First-principles data

crystal  space group  case  method  remark  defect formation energy [eV]
3R-CaSi2  -  neutral C interstitial, (0001) biaxial strain ε = -1.2%, 48-atom cell, Si-rich limit  DFT (PBEsol)  -  2.4
RbAuIBr2  P-1  neutral native Rb interstitial, 30-atom supercell, referenced to the pure elements  DFT (PBEsol)  -  -2.0
ordered AlP0.5Sb0.5  P3m1  neutral vacant Al site (next to 1 P and 3 Sb), 36-atom supercell, referenced to the pure elements  DFT (PBEsol)  doubtful  1.6
C  C2/m  neutral lattice vacancy (site 1 of 2), 36-atom supercell, referenced to the pure elements  SCC-DFTB+LJ (tight binding)  doubtful: it includes the strain energy of another functional's geometry  8.2
Mg5ZnO6  Cm  neutral Li interstitial, 36-atom cell, from the pure elements  MACE-MPA-0 (machine-learned potential)  -  0.5
Pb3S2Se  P-3m1  neutral vacant Pb site (next to 3 S and 3 Se), 24-atom supercell, referenced to the pure elements  RPBE  doubtful: it includes the strain energy of another functional's geometry  1.6
MgO  Fm-3m  neutral F interstitial, 54-site supercell, μ_Mg at the Mg-rich limit  r2SCAN+rVV10  -  2.4
BaHg  Pm-3m  neutral vacant Ba site, 32-site supercell, μ_Ba at the Ba-rich limit  DFT (PBEsol)  -  2.0
SnSi5C6  P3m1  neutral C-on-Si antisite (site 4 of 5), 48-atom cell, from the pure elements  DFT (PBEsol)  -  4.3
hexagonal diamond Si  P63/mmc  neutral Li interstitial, 48-atom supercell, referenced to the pure elements  vdW-DF-cx  doubtful: it includes the strain energy of another functional's geometry  0.4
Zn4Si3GeN8  P1  neutral N vacancy (site 2 of 8), 32-atom cell, from the pure elements  DFT (PBEsol)  -  4.1
WAl5  P6322  neutral vacant Al site (site 2 of 3), 36-site supercell, μ_Al at the Al-rich limit  DFT (PBEsol)  -  1.9
HfZr3O8  Amm2  neutral Zr vacancy (site 2 of 2), 24-atom cell, from the pure elements  PET-OMat-S (machine-learned potential)  -  16.1
B2 MgAu  Pm-3m  neutral Mg-on-Au antisite, 32-site supercell, μ_Mg at the Mg-rich limit  DFT (PBE)  -  -0.3
ordered Ge0.5Sn0.5O2  Pmn21  neutral Sn-on-Ge antisite, 24-atom supercell, referenced to the pure elements  r2SCAN+D3(BJ)  doubtful: it includes the strain energy of another functional's geometry  -0.4
WSiC2  P3m1  neutral vacant C site (next to 4 W), 32-atom supercell, referenced to the pure elements  vdW-DF-C09  doubtful: it includes the strain energy of another functional's geometry  -0.1
Bi4Te2Se  R-3m  neutral Bi-on-Te antisite, 28-atom cell, from the pure elements  DFT-LDA  doubtful: it includes the strain energy of another functional's geometry  0.6
anatase TiO2  -  neutral H interstitial, 30-site supercell, μ_O at the O-rich limit  DFT-LDA  doubtful: it includes the strain energy of another functional's geometry  -0.1
HfSiO4  Cmmm  neutral vacant O site (next to 1 Hf and 2 Si), 24-atom supercell, referenced to the pure elements  DFT (PBEsol)  -  5.5
GaAlO3  R3  neutral native O interstitial, 40-atom supercell, referenced to the pure elements  r2SCAN meta-GGA  doubtful: it includes the strain energy of another functional's geometry  2.3
CuAl5  P-3m1  neutral vacant Cu site, 48-site supercell, μ_Al at the Al-rich limit  PET-OMAD-S (machine-learned potential)  -  0.7
fluorite CaF2  -  neutral vacant F site, 48-site supercell, μ_F at the F-rich limit  DFT (PBEsol)  -  6.6
α-quartz GeO2  P3221  neutral vacant O site, 27-site supercell, μ_Ge at the Ge-rich limit  r2SCAN meta-GGA  doubtful: it includes the strain energy of another functional's geometry  0.6
In3P2As  Cm  neutral As-on-P antisite, 30-atom supercell, referenced to the pure elements  DFT (PBE)  doubtful  0.0